Computed values

[optB88-vdW//rev-vdW-DF2] surface reaction Si3H8* → SiH3SiH2* + SiH3* on the Si termination of HfSi(210) indexed with b < c < a (remark: not checked against measurements; an adsorbate has partly split): reaction energy (each species adsorbed separately) = -0.57 eV
[rev-vdW-DF2] the reaction Ti(NH2)Cp2* → TiCp2(NH)* + H* on N/Ti-terminated TiN(100) (remark: this method puts whole depositions too far uphill): reaction energy (each species adsorbed separately) = 0.40 eV
[r²SCAN+rVV10] a-Si2N2O slab carrying 1.7 NH2, 3.4 OH and 3.4 NH per nm² of surface, etch step (*N)(*O)2SiF + HF(g) + HF(g) → (*N)(*O)SiF2 + *OH + HF(g) (HF breaking the Si-O back bond, with a second HF as the proton's relay), at the Si that starts bonded to F at 1.59, O at 1.62, O at 1.62 and N at 1.70 Å, whose 1.62 Å bond breaks, 1.18 nm² cell (remark: not checked against measurements; its edge-sharing tetrahedra may be unusually reactive; one patch of a glass that a learned potential made; one site of one small amorphous model; the surface is metastable, as it has a lower form): reaction energy (from the separated reactants to the separated products) = -0.48 eV, reaction energy (from the separated reactants to the adsorbed products, before desorption) = -1.17 eV, desorption energy of the gaseous product = 0.69 eV
[rev-vdW-DF2] bond-breaking step CH2NH* → CH2* + NH* on η2-CuAl(001) (b < c < a) terminated in Al/Cu (remark: not checked against measurements): reaction energy (each species adsorbed separately) = 0.12 eV
[rev-vdW-DF2] reaction Rh(MeCp)* + O* → Rh(cyclo[C(CH2)CHCHCHCH])* + OH* on Rh(100) (remark: this method puts whole depositions too far uphill; a ligand is bound by another atom than usual; an adsorbate's ring lies on the surface, and has nearly left its metal): reaction energy (each species adsorbed separately) = -0.48 eV
[HSE06-D3(BJ)//r²SCAN+rVV10] clean, fully strained Si0.75Ge0.25(001)-2×1, lattice-matched in plane to Si (strain −1.0%), reaction Sn (adatom) + Si (top layer) → Sn (top layer) + Si (adatom) (an adatom's exchange into the top layer), 2.36 nm² cell (remark: not checked against measurements; one random arrangement of the alloy): reaction energy = 0.26 eV
[r²SCAN on r²SCAN+rVV10 geometries] non-crystalline Ga2O3, reaction Ga-O + H2S → Ga-SH + H-O of one molecule with one Ga-O bond, at one 1.88 Å bond picked as typical, with the attacked Ga bonded to 4 O, and the leaving O to 3 Ga at angles of 123° and 136° to the bond (remark: the same calculation in r2SCAN+rVV10 missed its lab check on reaction energies; a learned potential made the glass; other bonds change too; the search is unsure in glasses with a metal; the molecule falls apart with no barrier; includes a lasting rearrangement of the glass): reaction energy (from the free gas and the empty glass, negative if favourable) = 2.48 eV
[rev-vdW-DF2//r²SCAN+rVV10] hydroxylated rutile SnO2(110) with 4.7 terminal OH and 4.7 μ-OH per nm², reaction O-H* + SnMe(NMe2)3 → O-Sn(NMe2)3* + CH4 (first ligand exchange), 1.29 nm² cell (remark: not checked against measurements; other bonds change too; sensitive to the slab's thickness): reaction energy (from the separated reactants to the separated products) = -1.69 eV, reaction energy (from the separated reactants to the adsorbed products, before desorption) = -1.90 eV, desorption energy of the gaseous product = 0.20 eV
[r²SCAN+rVV10//rev-vdW-DF2] CH4* dissociation to CH3* + H* on the RuAl(110) surface exposing both Al and Ru (remark: not checked against measurements; the slab's lower magnetic state isn't used): reaction energy (each species adsorbed separately) = -0.37 eV
[rev-vdW-DF2 on r²SCAN+rVV10 geometries] Si-rich a-SiN:H with 13 at.% H (Si52N56H16 model), reaction Si-H + HCl → Si-Cl + H2 of one molecule with one Si-H bond, at one 1.48 Å bond picked as typical, with the attacked Si bonded to 1 H, 2 N and 1 Si, and the leaving H to 1 Si (remark: the same calculation in r2SCAN+rVV10 missed its lab check on reaction energies; the glass is a bond-switching model): reaction energy (from the free gas and the empty glass, with the by-product removed to the gas, negative if favourable) = -0.33 eV
[RPBE//rev-vdW-DF2] surface reaction HCHO* → CH2* + O* over Mo(110) in the presence of 2.3 adsorbed acac groups per nm², 1.75 nm² cell, acac: acetylacetonate (remark: not checked against measurements; the layer rearranges into a lower form than its reference; the layer has a lower arrangement that the search missed): reaction energy (each species adsorbed separately) = -1.82 eV
[PBE0-D3(BJ) on r²SCAN+rVV10 geometries] amorphous ZrO2, reaction Zr-O + CH3OH → Zr-OCH3 + H-O of one molecule with one Zr-O bond, at one 2.18 Å bond picked for a low product, with the attacked Zr bonded to 6 O, and the leaving O to 4 Zr at angles of 100°, 103° and 106° to the bond (remark: the same calculation in r2SCAN+rVV10 missed its lab check on reaction energies; a learned potential made the glass; other bonds change too; the search is unsure in glasses with a metal; the attacked bond doesn't fully break): reaction energy (from the free gas and the empty glass, negative if favourable) = -0.22 eV